Formula; Symmetry; System; Method; Remark; Result; measured
Ge3Si3N8; R3; Al substituting for Si, 1 in 6; GGA-PBEsol; -; substitution energy 0.95 eV; -
In3GaN4; P3m1; C substituting for N (site 2 of 4), 25% C; HSE06; doubtful; "net spin moment of the cell 0.125 μB; largest spin moment on one atom 0.068 μB"; -
V2RuCoGe2; Pmn21; (100) surface, 5.7 Å film; r²SCAN; -; density of states within about 0.2 eV of the Fermi level 0.894 states/eV per atom; -
AlPO4; P21; (001)-oriented surface, t_film = 9.0 Å; r²SCAN; -; computed band gap 4.31 eV; bulk AlPO4 (phase not stated): optical gap = 8.1 eV